Computed values

crystal  space group  system  theory  lattice thermal conductivity along the c axis at room temperature (BTE, HSE06) [W/(m·K)]
orthorhombic HfSnO4  Cmmm  temperature: 300  HSE  47.73